Simulation summary

LAK on r²SCAN geometries run on glassy InGaZnO4, O atom (neighbours Zn at 2.05 Å (which has 4 O), In at 2.14 Å (5 O), In at 2.17 Å (6 O), In at 2.43 Å (5 O); 2.58 Å from the defect) at an O vacancy (charge +1; the missing O was bonded to 1 In, 1 Ga and 1 Zn; nearest metals In at 1.9 Å, Zn at 2.1 Å, Ga at 2.3 Å, In at 3.0 Å and In at 3.4 Å) (remark: not checked against measurements; a learned potential made the glass; it may ionize in a larger cell; this form is never the stable one in HSE06) finished: ¹⁷O isotropic hyperfine coupling constant = -56.3 MHz, smallest-magnitude principal component of the oxygen-17 hyperfine interaction = -46.7 MHz, ¹⁷O hyperfine coupling A_yy (intermediate-magnitude principal value) = -47.4 MHz, principal value of A(¹⁷O) with the largest magnitude = -75.0 MHz